C₂H₁₂BI₃N₂ (P2₁/m)
functional: r2SCAN+rVV10
H–N nearest-neighbor distance: 1.02 Å
C–H nearest-neighbor distance: 1.09 Å
H–B nearest-neighbor distance: 1.20 Å
H–I nearest-neighbor distance: 2.78 Å
minimum I–I interatomic distance: 2.89 Å

Ba₂CmMoO₆ (P1̄)
functional: r2SCAN+U
Mo–O nearest-neighbor distance: 1.91 Å
shortest Cm–O bond length: 2.30 Å
Ba–O nearest-neighbor distance: 2.77 Å

Fr2NbOF5 (I4mm)
functional: r²SCAN
Nb–O nearest-neighbor distance: 1.76 Å
Nb–F nearest-neighbor distance: 1.96 Å
Fr–F nearest-neighbor distance: 3.26 Å

CrMnP₂ (chromium manganese phosphide) (P2₁/m)
functional: r²SCAN
Cr–P nearest-neighbor distance: 2.39 Å
Mn–P nearest-neighbor distance: 2.42 Å

BaSiF (R3̄m)
functional: r²SCAN
minimum Si–Si interatomic distance: 2.54 Å
Ba–F nearest-neighbor distance: 2.62 Å

ZnInAlS₄ (zinc indium aluminum sulfide) (I4̄)
functional: r²SCAN
Al–S nearest-neighbor distance: 2.27 Å
Zn–S nearest-neighbor distance: 2.34 Å
In–S nearest-neighbor distance: 2.48 Å

K₃Ca₂PtO₆ (potassium calcium platinum oxide) (C2/m)
functional: r²SCAN
Pt–O nearest-neighbor distance: 2.03 Å
Ca–O nearest-neighbor distance: 2.34 Å
K–O nearest-neighbor distance: 2.63 Å

Fe₄NiRh₅ intermetallic (P4/mmm)
functional: r²SCAN
Fe–Rh nearest-neighbor distance: 2.53 Å
Ni–Rh nearest-neighbor distance: 2.58 Å

SrSc₄Cu₅ intermetallic (P4/mmm)
functional: r²SCAN
Sc–Cu nearest-neighbor distance: 2.71 Å
Sr–Cu nearest-neighbor distance: 3.25 Å

RbGdCdTe3 (Cmcm)
functional: r2SCAN+rVV10
Cd–Te nearest-neighbor distance: 2.79 Å
Gd–Te nearest-neighbor distance: 3.13 Å
Rb–Te nearest-neighbor distance: 3.66 Å

AuIn₆Ge₂ (gold indium germanide) (P6̄2m)
functional: r²SCAN
In–Ge nearest-neighbor distance: 2.84 Å
Au–In nearest-neighbor distance: 2.90 Å

Ca2CoSbO6 (P21/c)
functional: r2SCAN+U
Co–O nearest-neighbor distance: 1.97 Å
Sb–O nearest-neighbor distance: 1.97 Å
Ca–O nearest-neighbor distance: 2.31 Å